amorphous SiOCN with 11% H (modelled as Si40O40N18C10H14), reaction Si-O + HCl → Si-Cl + H-O of one molecule with one Si-O bond, at one 1.62 Å bond picked as typical, with the attacked Si bonded to 3 O and 1 N, and the leaving O to 2 Si at an angle of 120° to the bond by PBE0-D3(BJ) on r2SCAN+rVV10 geometries (remark: not checked against measurements; the glass is a bond-switching model) => energy of the molecule beside the bond before it reacts (relative to the free gas and the empty glass) -0.22 eV